Calculated properties

* bare (0001) face of beta-Si3N4, Al atom (bonded to 3 N of the surface) of reacted AlMe3 (split into Al (on N) and 3 × CH3 (on Si)), coverage 0.67 × 10¹⁴ cm⁻²: HSE06 ΔSCF on r2SCAN+rVV10 geometries (remark: its lab check passed, but had no case like this; the surface is metastable, as it has a lower form; its calibration, in a metal, may not carry over; other products may be lower) Al 2p3/2 core ionization energy (relative to the vacuum level of the surface with no adsorbate, calibrated using one experimental peak) 80.29 eV
* amorphous Al2O3 with 7.2 F atoms/nm², surface Al atom (bonded to F and 3 O; 1.6 Å below the adsorbate-free surface's top heavy atom) beside intact adsorbed NH3, coverage 0.90 × 10¹⁴ cm⁻²: PBEsol ΔSCF on r2SCAN+rVV10 geometries (remark: its lab check passed, but had no case like this; one small patch, and a learned potential made the glass; the surface is metastable, as it has a lower form; its calibration, in a metal, may not carry over; a bond of the surface opens) Al 2p3/2 core ionization energy (relative to the vacuum level of the surface with no adsorbate, calibrated using one experimental peak) 80.83 eV
* pristine NiAl (110) facet, surface Al atom (bonded to 6 Ni and 2 Al, and to N of the adsorbate; 0.3 Å above the adsorbate-free surface's top heavy atom) beside intact adsorbed HNEt2, coverage 1.08 × 10¹⁴ cm⁻²: r2SCAN ΔSCF on r2SCAN+rVV10 geometries (remark: its lab check passed, but had no case like this; its calibration, in a metal, may not carry over) Al 2p3/2 BE (vs. EF, one-point calibration to experiment) 72.72 eV
* pristine RuAl (110) facet, surface Al atom (bonded to 6 Ru and 3 Al, and to Ti of the adsorbate; 0.1 Å below the adsorbate-free surface's top heavy atom; one of 2 alike) beside reacted TiCl4 (split into Cl3Ti (on Al and Ru) and Cl (on Al and Ru)), coverage 1.00 × 10¹⁴ cm⁻²: PBEsol ΔSCF on r2SCAN+rVV10 geometries (remark: its lab check passed, but had no case like this; its calibration, in a metal, may not carry over; other products may be lower) Al 2p3/2 BE (vs. EF, one-point calibration to experiment) 71.95 eV
* CH3-functionalized α-cristobalite SiO2(101) with 4.9 Si–CH3 sites/nm², Al atom (bonded to 3 Cl, and to O of the surface) of intact adsorbed AlCl3, coverage 0.61 × 10¹⁴ cm⁻²: HSE06 ΔSCF on r2SCAN+rVV10 geometries (remark: its lab check passed, but had no case like this; its calibration, in a metal, may not carry over) Al 2p3/2 core ionization energy (relative to the vacuum level of the surface with no adsorbate, calibrated using one experimental peak) 80.18 eV
* clean Al(111), surface Al atom (bonded to 7 Al, and to Cl of the adsorbate; 0.3 Å above the adsorbate-free surface's top heavy atom) beside the adsorbed product of the step MoO2Cl2 → MoOCl2* + O*, coverage 0.91 × 10¹⁴ cm⁻²: PBEsol ΔSCF on r2SCAN+rVV10 geometries (remark: its lab check passed, but had no case like this; the product may have lower forms) Al 2p3/2 BE (vs. EF, one-point calibration to experiment) 73.11 eV, Al 2p3/2 BE shift from the substrate signal 0.47 eV
* pristine AlN (10-10) facet, surface Al atom (bonded to 3 N, and to F of the adsorbate; 0.1 Å below the adsorbate-free surface's top heavy atom; one of 2 alike) beside reacted SiF4 (split into F3Si (on Al and N) and F (on Al)), coverage 1.08 × 10¹⁴ cm⁻²: PBEsol ΔSCF on r2SCAN+rVV10 geometries (remark: its lab check passed, but had no case like this; its calibration, in a metal, may not carry over; other products may be lower) Al 2p3/2 core ionization energy (relative to the vacuum level of the surface with no adsorbate, calibrated using one experimental peak) 78.33 eV